{"formula": "the reaction COOH* → CO* + OH* on Si-terminated C49-TiSi2(021) (axes a < c < b)", "xc": "rev-vdW-DF2", "remark": "not checked against measurements", "reaction energy with each species adsorbed separately [eV]": -0.77}